Calculated properties

* TaSrO2N (C222_1): r2SCAN conduction-band effective mass along a 0.38 m_0, c-axis electron effective mass 0.43 m_0, electron effective mass along b 2.1 m_0